Computed values

According to r2SCAN+rVV10, a single Nb adatom on Mo(211) (remark: this method missed its lab check on barriers; the slab's magnetism may be an artefact) has a hopping diffusion barrier in the easiest direction of 0.501 eV and a barrier for exchange with a surface atom of 1.321 eV.
According to RPBE, an isolated Mo atom adsorbed on Pt(111) covered by two pseudomorphic Ru overlayers (remark: not checked against measurements; the added element's arrangement is assumed) has a hopping diffusion barrier in the easiest direction of 0.584 eV.
According to DFT (PBEsol), an isolated Cr adatom on Au(111) (remark: the same calculation in r2SCAN+rVV10 missed its lab check on barriers) has a hopping diffusion barrier in the easiest direction of 0.077 eV.